Formula	Space group	System	Method	Remark	Result	measured
CdHgS2	#8	+0.5% [100] uniaxial strain	GLLB-SC	-	hole effective mass (harmonic mean over directions) 0.259 mₑ	-
PbCP2H5I3	#38	-	r²SCAN	-	hole effective mass (harmonic mean over directions) 0.745 mₑ	-
GaSe	-	isolated sheet	PBEsol	doubtful	hole effective mass (harmonic mean over directions) 3.822 mₑ	-
NaCrSe2	R-3m	-1.5% uniaxial strain along [1-100]	PBEsol	doubtful	hole effective mass (harmonic mean over directions) 2.405 mₑ	-
SnSi5C6	#156	(0001) plane strained biaxially by +1.2%	PBE	-	hole effective mass (harmonic mean over directions) 0.625 mₑ; energy relative to the unstrained structure 4.827 meV atom⁻¹; average in-plane stress (tensile positive) 5.648 GPa	-
Li2TaNbO6	#25	-	PBEsol	doubtful	hole effective mass (harmonic mean over directions) 1.681 mₑ	-
Ga3AlAs4	#25	(100) plane strained biaxially by -2%	PBEsol	-	hole effective mass (harmonic mean over directions) 0.130 mₑ; energy relative to the unstrained structure 8.996 meV atom⁻¹; average in-plane stress (tensile positive) -3.123 GPa	-
Mg3Zn5O8	P3m1	-	PW91	-	hole effective mass (harmonic mean over directions) 0.945 mₑ	-
SiC	#156	+3% biaxial (10-10) strain at constant perpendicular cell length	PBE	-	hole effective mass (harmonic mean over directions) 0.564 mₑ; energy relative to the unstrained structure 29.67 meV atom⁻¹; average in-plane stress (tensile positive) 14.87 GPa	unstrained SiC (α, P63mc): hole mass = 1 m_e (weighted average)
Ba2ZrTiO6	Amm2	-	LDA	doubtful	hole effective mass (harmonic mean over directions) 1.198 mₑ	-
In2AlGaMg2O8	#6	+3% [001] uniaxial strain, lateral dimensions fixed	LDA	doubtful	hole effective mass (harmonic mean over directions) 2.563 mₑ	-
TlSe-type KInS2	-	lattice fixed to that of TlInS2	r²SCAN	-	hole effective mass (harmonic mean over directions) 1.042 mₑ	-
Ba2SnTiO6	#123	-	PBEsol	doubtful	hole effective mass (harmonic mean over directions) 1.151 mₑ	-
ZnSiN2	#166	+5.4% shear deformation between [0001] and [11-20]	PBE	-	hole effective mass (harmonic mean over directions) 0.663 mₑ	-
Na2HgSiO4	#20	-	LAK	doubtful	hole effective mass (harmonic mean over directions) 3.131 mₑ	-
HfZrO4	Pmmn	+1.5% biaxial strain in the (001) plane	PBEsol	doubtful	hole effective mass (harmonic mean over directions) 1.424 mₑ	-
scheelite-type HfGeO4	-	+2.25% shear deformation between [100] and [001]	PBEsol	doubtful	hole effective mass (harmonic mean over directions) 1.352 mₑ	-
CdSnI4	#12	-	GLLB-SC	-	hole effective mass (harmonic mean over directions) 0.876 mₑ	-
Pb2TiHfO6	#123	at 2 GPa	LDA+U	-	hole effective mass (harmonic mean over directions) 0.429 mₑ	-
AlB3N4	#25	-	GFN1-xTB (tight binding)	doubtful: it relaxed to a cell whose proportions differ from the given one's by over 8%	hole effective mass (harmonic mean over directions) 1.355 mₑ	-
Ge3Zr2TiO9	#38	-	r2SCAN+rVV10	-	hole effective mass (harmonic mean over directions) 0.761 mₑ	-
Mg4STe3	#115	-	PBE	doubtful	hole effective mass (harmonic mean over directions) 0.462 mₑ	-
Al2Ga2SiO8	#12	+1.6% [100] uniaxial strain	LDA	doubtful	hole effective mass (harmonic mean over directions) 3.266 mₑ	-
InGaSSe	-	isolated sheet, +2% uniaxial strain along the shortest lattice vector	PBEsol+D3(BJ)	-	hole effective mass (harmonic mean over directions) 0.275 mₑ; energy relative to the unstrained structure 2.251 meV atom⁻¹; 2D uniaxial stress σ (positive in tension) 1.159 N/m	-
LiCH3O3	#33	(001) plane strained biaxially by -0.5%	optB88-vdW	doubtful	hole effective mass (harmonic mean over directions) 5.248 mₑ	-
cubic ZnSe	-	(001) plane strained biaxially by +2.4%	WC	-	hole effective mass (harmonic mean over directions) 0.218 mₑ; energy relative to the unstrained structure 5.132 meV atom⁻¹; average in-plane stress (tensile positive) 1.456 GPa	unstrained ZnSe (zincblende, F-43m): hole mass = 0.6 m_e
Al4P3N	#215	-	PBE	-	hole effective mass (harmonic mean over directions) 0.412 mₑ; G_VRH 56.42 GPa; Young's modulus E in the Hill approximation 142.2 GPa; elastic stiffness coefficient c11 151.2 GPa; elastic stiffness coefficient c12 72.90 GPa	-
Pb4HgS4Se	#8	-	PBE	doubtful	hole effective mass (harmonic mean over directions) 0.306 mₑ	-
ScGe2TaO6	Pmm2	-	LDA	-	hole effective mass (harmonic mean over directions) 0.774 mₑ	-
hexagonal BN	-	+3.6% shear deformation between [1-100] and [11-20]	GFN1-xTB (tight binding)	doubtful	hole effective mass (harmonic mean over directions) 1.254 mₑ	-
MgCdZnO3	P3m1	+1.5% uniaxial strain along [1-100], other dimensions held	WC	doubtful	hole effective mass (harmonic mean over directions) 1.112 mₑ	-
Mg2GeZnO4	#38	-	PBEsol	-	hole effective mass (harmonic mean over directions) 2.179 mₑ	-